Simulation summary

Crystal & Functional & In–Cl interatomic distance for the bond that reacts in the first reactant [angstrom] & Mayer bond order of the first reactant's reacting indium–chlorine bond & Hirshfeld atomic charge on indium in reactant 1 [e] & Reacting Al-H bond distance in reactant 2 [angstrom] & Mayer's bond order for the reacting aluminum-hydrogen bond in the second-listed reactant & Hirshfeld atomic charge q(Al) in the second reactant [e] \\
\hline
homogeneous gas reaction in which InHCl$_2$ and AlH$_3$ swap ligands to yield InH$_2$Cl and AlH$_2$Cl & ωB97X-D3(BJ) & 2.30 & 1.02 & 0.62 & 1.59 & 0.95 & 0.49 \\